When perovskite SrTiO3 with 6 Ca for Sr in 8 formula units (one quasi-random cell, stress-free, space group P42mc, pseudocubic axes a ≤ b ≤ c, single domain at 0 K and fixed strain) is calculated with LDA (remark: the same calculation in r2SCAN+rVV10 missed its lab check; the perovskite cell's tilts and polarity may come from its cation order; the cell is polar, so this may be a frozen ferroelectric's response; omits the quantum motion that keeps real SrTiO3 non-polar), the mean static relative permittivity is 106, the total (electronic + ionic) dielectric constant along a is 135, the b-axis static k value is 135 and the εc(0) is 47.6.
When HfCl4(ads) on bare β-phase Si3N4(0001) (associative (non-dissociative) adsorption at 0.67 nm⁻²) is calculated with r²SCAN+rVV10 (remark: partly dissociated, with a bond stretched by over 18%; the surface is metastable, as it has a lower form), the d_min(Hf_ads-N_surf) is 2.21 Å, the d_min(Cl_ads-Si_surf) is 2.08 Å and the maximum change in Hf–Cl bond length upon adsorption is 0.435 Å.
We ran CCSD(T)//ωB97X-D3(BJ) on the oxidative addition reaction IrCl3 + H2 → IrH2Cl3 in the gas phase (remark: the same calculation in ωB97M-V missed its lab check on activation energies; a lower saddle may exist; strong spin-orbit coupling is left out; its basis overbinds saddles with such heavy atoms, so the barrier is probably too low) and found that its enthalpy of the transition state at 298 K relative to the separated reactants for step 2 of 2 on the triplet pathway is -14.5 kJ/mol.
We ran RPBE ΔSCF on r²SCAN+rVV10 geometries on a surface W atom (bonded to 10 W, and to O of the adsorbate; 0.1 Å above the adsorbate-free surface's top heavy atom; one of 3 alike) beside intact adsorbed acetic acid on clean W(110) surface (adsorbed at an areal density of 0.88/nm²) (remark: its lab check passed, but had no case like this; at best metastable, as a reacted form is lower) and found that its W 4f7/2 XPS peak position on a Fermi-referenced binding-energy scale calibrated with one measured line is 31.39 eV and its W 4f7/2 binding energy shift relative to the substrate peak is 0.00 eV.
We ran r²SCAN ΔSCF on r²SCAN+rVV10 geometries on an N atom (bonded to 2 C and Zr, and to 2 Mo of the surface) of intact adsorbed Zr(NMe2)4 on O-covered Mo(110) (0.50 ML, threefold sites, 2×1) (adsorbed at an areal density of 0.89/nm²) (remark: its lab check passed, but had no case like this; partly dissociated, with a bond stretched by over 18%) and found that its N 1s XPS peak position on a Fermi-referenced binding-energy scale calibrated with one measured line is 398.45 eV.
When Bi solute atom at the [001] symmetric tilt Σ5 (310) grain boundary in face-centred cubic Cu (1 solute atom per 0.81 nm²) is calculated with RPBE (remark: only its sign in r2SCAN was checked against measurements), the solute-induced change in the work of separation per solute atom in the Rice-Wang model, lowest-energy site on either fracture surface (negative = embrittling) is -1.27 eV.
We ran ωB97M-V/SMD//B3LYP-D4 with 12 explicit outer waters plus a DLPNO-CCSD(T) correction found without them on the aqueous equilibrium [Zn(NH2OH)(H2O)5]²⁺ + NH2OH ⇌ [Zn(NH2OH)2(H2O)4]²⁺ + H2O (ligand, in any protonation state: hydroxylamine) (remark: the same calculation in ωB97M-V/SMD missed its lab check; the method's mean absolute error on like measurements is 2.3 log units) and found that its base-10 logarithm of the binding constant K at 25 °C is 3.8.
When an O atom (in C5CrO5; bonded to C, and to Si of the surface) of reacted Cr(CO)6 (split into C5CrO5 (on Ni and Si) and CO (on Ni)) on clean NiSi(010) (Pnma setting, b the shortest axis) (adsorbed at an areal density of 0.89/nm²) is calculated with r²SCAN+rVV10 (remark: the thin slab distorts; the surface is metastable, as it has a lower form; other products may be lower), the length of the O–C bond is 1.21 Å, the O(adsorbate)-Si(surface) bond distance is 1.88 Å and the height z (z = 0 at the top heavy atom of the adsorbate-free surface) is 1.6 Å.
We ran ωB97X-D3(BJ) on the product complex of the vapor-phase ligand redistribution WOCl4 + Zn(C2H5)2 → WO(C2H5)Cl3 + Zn(C2H5)Cl (multiplicity = 1) and found that its W-Cl internuclear distance for the bond broken in going from reactants to products is 2.63 Å, its Mayer bond order (MBO) of the W–Cl bond cleaved during the reaction is 0.47, its Zn-C internuclear distance for the bond broken in going from reactants to products is 4.24 Å, its Mayer bond order (MBO) of the Zn–C bond cleaved during the reaction is 0.00, its d(W–C) for the bond formed by the reaction is 2.10 Å and its Mayer bond order of the W–C bond formed in the reaction is 1.09.
We ran r²SCAN+rVV10 on Cu_1 on Rh(111) (remark: this method missed its lab check on metal adatoms; the slab's magnetism may be an artefact) and found that its adsorption energy relative to the free atom (negative = bound) is -3.449 eV.
When the reaction F* + aniline → NHPh* + HF on non-crystalline Al2O3 with an areal fluorine density of 7.2 atoms nm⁻² (slab cell with a surface area of 1.11 nm²) is calculated with rev-vdW-DF2//r²SCAN+rVV10 (remark: r2SCAN+rVV10 missed its lab check on barriers; includes a rearrangement of the surface; one patch of a glass that a learned potential made; the slab has a lower form), the activation barrier relative to the adsorbed state is 2.23 eV.
When the aqueous reaction HCl + Ti(OH)3(OTi(OH)3) → TiCl(OH)3 + Ti(OH)4 (undissociated molecules at 1 mol/L in pure water, no explicit solvent) is calculated with LC-ωPBE-D3(BJ)/SMD//B3LYP-D4 (remark: checked against only a few measurements), the change in Gibbs energy on reaction at 25 °C is -20.8 kJ/mol.
When an O atom (bonded to 2 In and 1 Ga; 3.55 Å from the defect) at an O vacancy holding one H (charge +1; as H on metal; the missing O was bonded to 4 In; nearest metals In at 2.2 Å, In at 2.3 Å, In at 2.5 Å, In at 2.5 Å and Ga at 3.5 Å) in a-InGaZnO4 at a low density of 5.53 g/cm³ is calculated with r²SCAN (remark: such values missed their lab check; a learned potential made the glass), the nuclear quadrupole coupling constant C_Q of ¹⁷O is 5.41 MHz and the asymmetry parameter of the nuclear quadrupole interaction is 0.09.
When Al-terminated L10 TiAl(001) with a flat, clean surface (primitive surface cell) is calculated with PBEsol + Boltzmann transport (remark: the same calculation in r2SCAN missed its lab check on pure metals), the complement of the specularity parameter, 1 - p (0 for specular scattering) is 0.024, the (ρ_film − ρ0)·t/2 for a thick film with two identical surfaces is 0.28 μΩ cm nm, the fraction of drift momentum lost in electron scattering, 1 - p, before relaxation (0 if specular) is 0.020 and the Δρ·d per surface, thick-film limit, p = 0 is 11.65 μΩ cm nm.
When substitutional platinum on the titanium site in titanium trialuminide (TiAl3) [I4/mmm] is calculated with optB86b-vdW on r²SCAN geometries (remark: not checked against measurements), the Pt impurity formation energy, referenced to bulk Pt and bulk Ti is 0.15 eV.
We ran r²SCAN+rVV10 on a free-standing (-201) nanosheet of β-Ga2O3 (C2/m) containing 6 layers of cations (+2% biaxially strained bare slab, indexed to a 12.2 × 3.0 × 5.8 Å cell) (remark: not checked against measurements) and found that its surface energy σ (mean of both faces, relative to the equally strained crystal) is 1.2 J m⁻², its energy relative to the bulk β (C2/m) phase without strain is 306.8 meV per cation, its energy of the equally strained crystal that it was cut from relative to the bulk β (C2/m) phase without strain is 23.8 meV per cation and its absolute electrostatic potential energy difference between the vacuum regions on either side of the slab is 0.00 eV.